DFT results

With DFT (r2SCAN), we obtain for Mn_{V} in VW2Si6 (I4/mmm, tetragonal) (1 out of 4) a substitution energy E_sub of 0.73 eV. Calculations on Cu_{Ni} in IrNi2 (I4/mmm, tetragonal) (1 out of 18) with optPBE-vdW yield a substitution energy E_sub of 0.20 eV. Calculations on Si_{N} (site 3 of 6) in In2Al2N3Sb (Pm, monoclinic) (1 out of 12) with r2SCAN+D3(BJ) (remark: doubtful: it includes the strain energy of another functional's geometry) yield a substitution energy E_sub of 3.30 eV. With r2SCAN+SOC, we obtain for Ag_{Mg} in Mg2Rh5ZnB2 (P4/mbm, tetragonal) (1 out of 8) a substitution energy E_sub of 1.90 eV. With rVV10, we obtain for Pb_{As} (site 1 of 3) in SbAs3Te6 (P2_1/m, monoclinic) (1 out of 12) a substitution energy E_sub of -0.12 eV. With hybrid DFT (HSE06), we obtain for Ca_{Rb} in RbLaMo2O8 (P4/nnc, tetragonal) (1 out of 4) (remark: doubtful: it includes the strain energy of another functional's geometry) a substitution energy E_sub of 0.38 eV. Calculations on Pd_{Pt} in Sr6PtNi (P-31c, trigonal) (1 out of 4) with PET-OMAD-S (machine-learned potential) yield a substitution energy E_sub of 0.65 eV. Calculations on Cl_{F} in scheelite-type LiBiF4 (1 out of 16) with r2SCAN+D4 yield a substitution energy E_sub of 2.45 eV. With DFT (PBEsol), we obtain for Co_{Al} (4-fold site) in Mg2InAl3O8 (C2/m, monoclinic) (1 out of 6) a substitution energy E_sub of 6.03 eV. With r2SCAN+D3(BJ), we obtain for Nb substituting for Hf (site 2 of 4) in Hf4S5Se3 (P3m1) (1 in 12) a substitution energy E_sub of 2.34 eV. With DFT (r2SCAN), we obtain for vanadium substituting for W (site 2 of 2) in WN (P6_3mc, hexagonal) (1 out of 16) a substitution energy E_sub of -2.09 eV. With DFT (LDA), we obtain for P_{Se} (3-fold site) in RbTlCdSe2 (C2/m, monoclinic) (1 out of 12) (remark: doubtful: it includes the strain energy of another functional's geometry) a substitution energy E_sub of 2.11 eV. Calculations on Rh substituting for Pt (site 2 of 2) in HfSnPt2Se8 (P2/m) (1 in 4) with vdW-DF2 (remark: doubtful: it includes the strain energy of another functional's geometry) yield a substitution energy E_sub of -0.07 eV. Calculations on Bi_{Te} in RuSeTe (P2_1/c, monoclinic) (1 out of 8) with DFT (r2SCAN) yield a substitution energy E_sub of 1.01 eV. Calculations on Bi substituting for Ga in V2GaC (P63/mmc) (1 in 8) with r2SCAN+SOC yield a substitution energy E_sub of 2.23 eV. Calculations on Ti_{Sc} (site 3 of 4) in YSc7N8 (Pmmm, orthorhombic) (1 out of 14) with DFT (r2SCAN) yield a substitution energy E_sub of 0.59 eV.